Simulation summary

crystal, space group, case, method, remark, result
non-crystalline SiO2 of normal mass density from a bond-switching simulation, -, "reaction Si-O + NH3 → Si-NH2 + H-O of one molecule with one Si-O bond, at one 1.61 Å bond picked as typical, with the attacked Si bonded to 4 O, and the leaving O to 2 Si at an angle of 132° to the bond", rev-vdW-DF2 on r²SCAN+rVV10 geometries, not checked against measurements; the glass is a bond-switching model, energy of the pre-reaction complex relative to the gas-phase molecule and the bare glass -0.18 eV
bare TiN(100), -, "reaction hexyne → C6H10* (in which its C bonds to the surface's N; hexyne = 3-hexyne), 1.16 nm² cell, gas at 10 Pa", transition-state theory on r²SCAN+rVV10, this method missed its lab check on sticking probabilities; with estimated vibrations, "log10 of the pre-exponential factor for the reaction from the adsorbed state in s⁻¹ at 250 °C 12.6; log10 of the first-order rate constant for reaction of the adsorbed species, in s⁻¹, at 250 °C 2.7"
"solid Zn(C7H9N)2(C2H3OS)2 (C7H9N has SMILES Cc1cncc(C)c1, C2H3OS has SMILES CC(=O)[S-])", -, "molecular crystal, space group P-1, 2 formula units per primitive cell", PBE0-D4//rev-vdW-DF2, the same calculation in rev-vdW-DF2 missed its lab check on differences between like compounds, sublimation energy excluding zero-point and thermal contributions 175.2 kJ mol⁻¹; approximate solid-to-gas enthalpy change at 298 K (static energy change − 2RT) 170.3 kJ mol⁻¹; D4 London dispersion contribution to the sublimation energy (no vibrations) 165.7 kJ mol⁻¹
CHC(C)OH(ads) → CHC(C)O(ads) + H(ads) on the Rh(211) surface, -, -, rev-vdW-DF2, not checked against measurements, ΔEr (each adsorbed species calculated separately) 0.17 eV
clean (0001) surface of ruthenium, -, "reaction [C2H3O2]* + HfCpCl3 → Cl* + [C2H3O2]Hf(C5H5)Cl2* (HfCpCl3 = trichloro(cyclopentadienyl)hafnium) at a full inhibitor layer of acetic acid (bound by AcOH → C2H3O2* + ½ H2; 7.6 per nm²), 1.57 nm² cell, gas at 10 Pa", transition-state theory on rev-vdW-DF2//r²SCAN+rVV10, "not checked against measurements; a higher saddle may lie on the way; a product has no bond to the surface, and might desorb; with estimated vibrations", log10 of the rate constant of the reverse reaction in s⁻¹ at 250 °C -16.5
single iridium adatom on a pseudomorphic ruthenium monolayer on iridium (111), -, -, r²SCAN+rVV10, this method missed its lab check on metal adatoms; the program warned about an electronic state; the added element's arrangement is assumed, adsorption energy referenced to the isolated gas-phase atom (negative if bound) -6.510 eV
non-crystalline In–Ga–Zn oxide with [In]:[Ga]:[Zn] = 1:1:2, -, "O atom (bonded to 3 In and 1 Zn; 2.64 Å from the defect) at interstitial H (charge -1; as a hydroxyl; nearest metals Ga at 2.3 Å, Zn at 2.4 Å, Zn at 2.5 Å, Ga at 2.6 Å and In at 2.8 Å)", HSE06 on r²SCAN geometries, "such values missed their lab check; a learned potential made the glass; metals trap two of the electrons, and in HSE06 such forms are almost never as stable as charge +1; includes a lasting rearrangement of the glass", ¹⁷O QCC (C_Q) -1.65 MHz
Mo solute atom at the Σ3 (111) symmetric tilt grain boundary about [1-10] in fcc Cu, -, one solute atom per 0.66 nm², DFT-r2SCAN, only its sign was checked against measurements, "change in Griffith work of interfacial separation per solute atom (Rice-Wang, negative if embrittling), solute at the energetically preferred site on either fracture surface 0.03 eV; change in work of separation per unit area (solute at its most stable site on either fracture surface) 0.01 J m-2"
the (104)[010] symmetric tilt grain boundary in C11b WSi2, -, -, RPBE, not checked against measurements; the cut leaves faces that lie above the crystal's plain ones, work of separation per unit area 3.27 J m-2
GeF(OH) + F⁻ channel of DEA to gaseous GeF2(OH), -, -, r²SCAN-D4//ωB97X-D3(BJ), not checked against measurements, 0 K thermochemical threshold energy -0.14 eV
isolated Ru⁰–Pd⁰ atom pair, -, "lowest electronic state found, head-on collision, by centre-of-mass energy", scalar-relativistic PBE0, not checked against measurements, distance of closest approach at 1 eV 1.878 Å; distance of closest approach at 3 eV 1.787 Å; distance of closest approach at 10 eV 1.601 Å; distance of closest approach at 30 eV 1.391 Å; distance of closest approach at 100 eV 1.138 Å; distance of closest approach at 300 eV 0.915 Å
wurtzite Al0.67Sc0.33N with C on 2.08% of the anion sites and O on 2.08% of the anion sites, -, "stress-free, one quasi-random Al32Sc16CN46O cell", DFT-HSE06, the same calculation in r2SCAN+rVV10 missed its lab check, εxx^∞ (x ⊥ c) 4.76; ε∞ parallel to c 5.03
"wz-Al0.75Sc0.25N with Zr and compensating vacancies on 6.25% and 2.08% of the cation lattice sites, respectively", -, "(0001) film at 0% biaxial strain, one quasi-random Al32Sc12Zr3N48 cell", DFT-PBEsol, the same calculation in r2SCAN+rVV10 missed its lab check, thickness coupling coefficient kt² 23.3 %
a-HfO2 slab with 6.7 surface OH per nm², -, "reaction Hf(NMe2)4 → HfC8H24N4(H)* (in which the surface's O-H bond parts, with what it took from the surface in brackets; Hf(NMe2)4 = tetrakis(dimethylamido)hafnium) at a full inhibitor layer of ethanethiol (bound by EtSH + OH* → C2H5S* + H2O; 3.3 per nm²), 1.19 nm² cell, gas at 10 Pa", transition-state theory on ωB97M-V//r²SCAN+rVV10, "not checked against measurements; an unconfirmed saddle; one patch of a glass that a learned potential made; the product can fall back, so it assumes a further step that takes 1 s; with estimated vibrations", "base-10 logarithm of the per-site net rate in s⁻¹ at 150 °C, assuming no competing reactions -3.5; base-10 logarithm of the per-site net rate in s⁻¹ at 250 °C, assuming no competing reactions -6.9; base-10 logarithm of the per-site net rate in s⁻¹ at 350 °C, assuming no competing reactions -9.1"
"dissociative electron ionisation of an isolated GaCl2(OSiH3) molecule into GaCl2⁺, neutral SiH3O and 2 outgoing electrons", -, -, B2GP-PLYP-D3(BJ)//ωB97X-D3(BJ), not checked against measurements, 0 K thermochemical threshold energy 12.62 eV
c-In2O3, -, "Ge dopant on an In site (GeIn), S6-symmetric In site, charge +1, no free-carrier scattering, 1e20 defects/cm³", PBEsol (partly with r²SCAN force constants) + T-matrix and Boltzmann transport, the same calculation in r2SCAN missed its lab check on dopants that give free carriers, average phonon-defect scattering rate at 0.5 THz due to the mass difference only 0.0023 ns⁻¹; average phonon-defect scattering rate at 1 THz due to the mass difference only 0.036 ns⁻¹; average phonon-defect scattering rate at 1.5 THz due to the mass difference only 0.19 ns⁻¹; average phonon-defect scattering rate at 2 THz due to the mass difference only 0.67 ns⁻¹; average phonon-defect scattering rate at 3 THz due to the mass difference only 7.5 ns⁻¹; average phonon-defect scattering rate at 4 THz due to the mass difference only 14 ns⁻¹
Ta(110) with 3.3 Br per nm² on its terrace, -, "etch step *TaBr3 + *Br → TaBr4(g) (the Ta is an adatom, and takes Br from the terrace), 1.23 nm² cell", transition-state theory on RPBE//r²SCAN+rVV10, not checked against measurements; a lower path may exist; a structure isn't fully relaxed; its electronic state is in doubt; the products lie above the transition state; the saddle may be that of another motion, log10[k(25 °C)/s⁻¹] for crossing the barrier 5.9; log10[k(250 °C)/s⁻¹] for crossing the barrier 8.9; log10[k(600 °C)/s⁻¹] for crossing the barrier 10.5
low-density amorphous InGaZnO4 (5.53 g/cm³), -, "O atom (bonded to 1 In, 1 Ga and 2 Zn; 3.04 Å from the defect) at interstitial H (charge -1; as a hydroxyl; nearest metals Ga at 2.3 Å, Zn at 2.6 Å, In at 2.8 Å, In at 2.8 Å and Zn at 2.9 Å)", LAK on r²SCAN geometries, "such values missed their lab check; a learned potential made the glass; it may ionize in a larger cell; metals trap two of the electrons, and in HSE06 such forms are almost never as stable as charge +1; includes a lasting rearrangement of the glass", ¹⁷O QCC (C_Q) -2.67 MHz
gas-phase dissociation AlH(nPr)⁺ → AlH⁺ + nPr, -, -, ωB97M-V//ωB97X-D3(BJ), not checked against measurements, energy of dissociation at 0 K 3.74 eV
zinc-blende GeSi, -, Li dopant on a Ge site (LiGe), DFT-r2SCAN, -, Bader charge of the Li atom in charge state 0 0.83 e; Bader charge of the Li atom in charge state -1 0.86 e; Bader charge of the Li atom in charge state -2 0.86 e
the reaction CH3C(CH3)NH* → CH3C(CH3)N* + H* on Si-terminated hexagonal MoSi2(10-11), -, -, rev-vdW-DF2, not checked against measurements, ΔEr (each adsorbed species calculated separately) -0.15 eV
cubic CoAl, No. 221, "unsupported nanowire of diameter 0.42 nm with its axis along [111], made, 6 atoms per repeat, as Al3Co3", DFT-PBEsol, -, density of states at the Fermi level 0.994 states/(eV atom)
cleavage of the Si–Si bond in the Si cluster model SiH2(OH)-SiF3 by aqueous HF2⁻, -, "3 further explicit waters, etchant at 1 mol/L, associative path", r²SCAN-D4/SMD//B3LYP-D4, this method missed its lab check; the change with temperature is unreliable, log10(k_Eyring/s⁻¹) per bond at 80 °C with 1 mol/L etchant 7.4
cubic IrAl, No. 221, "shear displacement of 1/2[1-11] across the (110) slip plane, under 3% compressive strain along the plane's normal, counting the work against that constant stress", LDA on r²SCAN geometries, not checked against measurements, "γ-surface energy at the full slip vector, atoms relaxed only perpendicular to the slip plane 1847 mJ/m²"
a-InGaO (In:Ga = 1:2), -, "O atom (bonded to 1 In and 2 Ga; 3.52 Å from the defect) at an O vacancy holding one H (charge +1; as H on metal; the missing O was bonded to 4 In; nearest metals In at 2.1 Å, In at 2.2 Å, In at 2.3 Å, Ga at 3.3 Å and In at 3.6 Å)", DFT-r2SCAN, "not checked against measurements; a learned potential made the glass; without the cell's charged background, about 0.2 eV higher per unit of positive charge; with the core hole its sign may differ", initial-state ΔBE(O 1s) vs. the O mean in the defect-free film 0.63 eV; change in the atom's initial-state O 1s binding energy on introducing the defect 0.14 eV
gas-phase reaction GaCp3 → GaCp2 + Cp, -, -, a collision-limit estimate on ωB97M-V//PBE0-D3(BJ), "not checked against measurements; a species has a lower, rearranged form", upper limit of log10 k∞ (k∞ in s⁻¹) at 200 °C -6.1; upper limit of log10 k∞ (k∞ in s⁻¹) at 300 °C -1.3; upper limit of log10 k∞ (k∞ in s⁻¹) at 400 °C 2.0
surface reaction CH3NH(a) → CH2NH(a) + H(a) on the Si termination of TiSi(210) (unit cell axes b < c < a), -, -, r²SCAN+rVV10//rev-vdW-DF2, the same calculation in rev-vdW-DF2 missed its lab check, transition-state energy relative to the adsorbed reactant 1.01 eV
otherwise uncovered (10-10) surface of GaN, -, "reaction NH2* + H* → NH* + H2(g) (elimination from an adsorbed fragment; the group's H leaves with the other site's H, and its N atom bonds to that site) at two bonded surface atoms (Ga-NH2 and N-H), 1.32 nm² cell", RPBE//r²SCAN+rVV10, not checked against measurements, ΔE_rxn (separated products) 3.55 eV
C54-TiSi2, -, "(100) top surface, current in that plane and perpendicular to [011], single crystal with fully diffuse surfaces, with a the shortest axis and c the longest", r²SCAN + a Boltzmann size-effect model, not checked against measurements; its bulk resistivity comes from a calculation that missed its lab check, resistivity of a 5 nm wide square wire at 295 K 43.3 micro-ohm cm; resistivity of a 10 nm wide square wire at 295 K 27.2 micro-ohm cm; resistivity of a 20 nm wide square wire at 295 K 19.0 micro-ohm cm
reaction Ni(Cp)* → Ni(cyclo[CCHCHCHCH])* + H* on Si-terminated NiSi2(111), -, -, harmonic transition-state theory on r²SCAN+rVV10//rev-vdW-DF2, the same calculation in rev-vdW-DF2 missed its lab check on barriers, "log10 of the forward rate coefficient in s⁻¹ at 200 °C -5.9; log10 of the forward rate coefficient in s⁻¹ at 300 °C -2.5; log10 of the forward rate coefficient in s⁻¹ at 400 °C -0.1; log10 of the reverse rate coefficient in s⁻¹ per surface site at 300 °C, for unit coverages of the reacting species -3.2"
a-InGaO (In:Ga = 1:5), -, "O atom (bonded to 3 Ga; 2.51 Å from the defect) at an O vacancy holding two H (charge 0; as two H on metals; the missing O was bonded to 1 In and 3 Ga; nearest metals Ga at 2.1 Å, Ga at 2.1 Å, In at 2.3 Å, Ga at 2.8 Å and In at 3.5 Å)", DFT-r2SCAN, not checked against measurements; a learned potential made the glass; with the core hole its sign may differ, initial-state ΔBE(O 1s) vs. the O mean in the defect-free film -0.33 eV; change in the atom's initial-state O 1s binding energy on introducing the defect -0.43 eV
Si dangling bond back-bonded to three N atoms near the interface of Si3N4 on the polar faces of Al0.25Ga0.75N, -, "5.1 Å into the amorphous Si3N4 from interface 2, the N face, (000-1), of Al0.25Ga0.75N against Si3N4, total charge +1, reaction: Si-H + H on an anion → bare Si + H2", DFT-HSE06, one path at one site in one model; the H2 is bound to the site; the reactants have a lower arrangement; not checked against measurements, EIS relative to isolated DB⁰ + H2(g) + h⁺ at the Al0.25Ga0.75N VBM -3.43 eV